Simulation summary

crystal  symmetry  system  functional  remark  result
indium gallium zinc oxide (InGaZnO4)  No. 10  (O_i + Sn_Ga) complex, Ga and Zn ordered in rows, charge 0, spin 1/2, about C1 symmetry, nucleus: Zn with 5 O at 1.94 to 2.14 Å, 2.14 Å from the atom with the most spin, mean of 2 alike  HSE  this charge is never the stable one; the sign means little, as η is near 1  quadrupole coupling constant of ⁶⁷Zn -18.1 MHz; electric field gradient asymmetry parameter 0.96
wurtzite zinc monoxide  -  Co_Zn, charge +1, spin 2, about Cs symmetry, nucleus: Zn with 4 O at 1.96 to 2.03 Å, 3.23 Å from the atom with the most spin, mean of 2 alike  PBEsol on HSE06 geometries  not a gapped ground state in this method  quadrupole coupling constant of ⁶⁷Zn 9.99 MHz; spin-up minus spin-down electron count in the atom's Voronoi cell 0.010 electrons
bixbyite diindium trioxide  No. 206  (H_i + Zn_In) complex, charge +1, spin 1/2, on the In site with 6 O at a mean 2.19 Å, about C1 symmetry, nucleus: Zn with 4 O at 1.97 to 2.12 Å, part of the defect, 2.61 Å from the atom with the most spin  PBEsol on HSE06 geometries  -  quadrupole coupling constant of ⁶⁷Zn -9.17 MHz; spin-up minus spin-down electron count in the atom's Voronoi cell 0.021 electrons
wurtzite GaN  P63mc  Zn on Ga's site, charge 0, spin 1/2, about Cs symmetry, nucleus: Zn with 4 N at 1.98 to 2.15 Å, part of the defect, 2.15 Å from the atom with the most spin  DD-PBE0 on HSE06 geometries  -  quadrupole coupling constant of ⁶⁷Zn 36.0 MHz; spin-up minus spin-down electron count in the atom's Voronoi cell 0.034 electrons